Simulation summary

N$_{2}$O adsorbed on Ru(0001) with a precoverage of 9.8 CO nm⁻², slab area 1.02 × 10⁻¹⁴ cm² per cell by rev-vdW-DF2 -> shortest interfacial N–Ru bond, adsorbate N to surface Ru 2.10 Å, intra-adsorbate N–N bond length 1.14 Å, N–O bond length in the adsorbate 1.18 Å
one Al adatom on Al(111) with substitutional W at x = 0.25 in the first atomic layer by transition-state theory on r²SCAN+rVV10 (remark: not checked against measurements; the added element's arrangement is assumed; the prefactor is assumed, and may be tenfold off; only a scale, as the barrier is under 3 kT) -> site-exchange rate per path with a top-layer atom, 400 °C 3.6e+11 s⁻¹
amorphous Ga2O3, O atom (neighbours Ga at 1.87 Å (which has 4 O), Ga at 1.87 Å (4 O), Ga at 2.10 Å (4 O); 2.22 Å from the defect) at an O vacancy holding one H (charge -1; as H on metal; the missing O was bonded to 3 Ga; nearest metals Ga at 2.0 Å, Ga at 2.0 Å, Ga at 2.6 Å, Ga at 2.7 Å and Ga at 3.0 Å) by r²SCAN (remark: such values missed their lab check; a learned potential made the glass; metals trap two of the electrons; the sign means little, as η is near 1) -> ¹⁷O quadrupolar coupling constant C_Q 5.34 MHz, quadrupole asymmetry parameter η 0.96
Si$_{2}$Cl$_{6}$ coadsorbed with a pre-existing acetylacetonate adlayer (2.6 acac per nm²) on a Co/Si-terminated CoSi(100) slab, 1.56 nm² cell, acac: acetylacetonate by optB88-vdW//rev-vdW-DF2 (remark: a rough estimate, and no saddle) -> E$_{barrier}$ for adlayer penetration, from the gas phase 1.52 eV
tin dioxide (No. 136), rutile-type structure, uniaxial tension along [100], other stresses relaxed by r²SCAN (remark: past the first instability in r2SCAN) -> frequency of the softest non-translational phonon mode in a small supercell under 25% tensile strain (negative values denote imaginary modes) -1.83 THz
regular Si-O bond adjacent to the HfSiO$_{4}$/Si(001) interface, 0.1 Å into the Si from interface 1, the upper (001) face of Si against HfSiO4, total charge 0, reaction: Si-O + HF → Si-F + H-O by HISS (remark: one path at one site in one model; an end point may not be fully relaxed; not checked against measurements) -> energy of the initial state with respect to the neutral site plus free HF -0.24 eV, energy change from the isolated neutral site and gaseous HF to the final state 1.35 eV
ordered GeSe$_{0.75}$S$_{0.25}$ (No. 2), Sn$_{S}$, ordered alloy, chemical potentials referenced to the elemental phases by HSE (remark: not checked against measurements) -> midgap formation energy 2.34 eV, defect charge state q (E$_{F}$ at midgap) 0.00 e, E$_{f}$(q = +4, E$_{F}$ = E$_{VBM}$) 1.20 eV, E$_{f}$(q = +2, E$_{F}$ = E$_{VBM}$) 1.65 eV, E$_{f}$(q = 0, E$_{F}$ = E$_{VBM}$) 2.34 eV
reactant adduct of the vapor-phase abstraction step Zn(C$_{2}$H$_{5}$)$_{2}$ + CH$_{3}$ → Zn(C$_{2}$H$_{4}$)(C$_{2}$H$_{5}$) + CH$_{4}$, calculated as a doublet by PBE0-D3(BJ)//ωB97X-D3(BJ) (remark: not checked against measurements) -> ΔH(298 K) relative to separated reactants -14.4 kJ/mol